Simulation summary

Formula, Symmetry, Case, Method, Remark, Result
trigonal WV3N4, "P-3m1, trigonal", -, PBE, -, calculated band gap Eg 0.0 eV
orthorhombic BaPbTi2O6, "Pmm2, orthorhombic", -3% biaxial strain parallel to (001), PBEsol, -, strain-induced change in total energy 13.37 meV/atom; mean in-plane stress σ∥ (positive = tensile) -4.578 GPa
tetragonal Ga5AsSb4, "P4/mmm, tetragonal", -, PBE, -, DOS within ~0.2 eV of EF 0.533 states/eV per atom
WMoO6, Pmma, -, PET-OMat-S (machine-learned potential), without LO-TO splitting, ω_max(Γ) 993 cm-1
trigonal CuGaO2, "P3m1, trigonal", -, PBEsol, -, DOS within ~0.2 eV of EF 0.410 states/eV per atom; mean Fermi velocity ⟨vF⟩ 1.353 10⁵ m/s; DOS spin polarization near EF -16.97 %; max. atomic spin moment ms 0.097 μ_B
InP, P-6m2, -, PBE, -, DOS within ~0.2 eV of EF 0.480 states/eV per atom; mean Fermi velocity ⟨vF⟩ 8.531 10⁵ m/s
trigonal AlB2N2P, "P3m1, trigonal", -, LDA, -, DOS within ~0.2 eV of EF 0.125 states/eV per atom
monoclinic NbW3Se8, "Pm, monoclinic", -, rev-vdW-DF2, -, DOS within ~0.4 eV of EF 0.360 states/eV per atom